DFT results

the study of a defect in HSE06 (with r2SCAN's lattice and size correction) gives Cl on O's site in Sc2GaAlO6 in R3m a Cl's donor level below the conduction-band bottom, by HSE06 of 0.10 eV, a defect's acceptor level by HSE06, above the valence-band top of 4.94 eV and a defect's deepest level by HSE06, from the nearer band edge of 0.10 eV.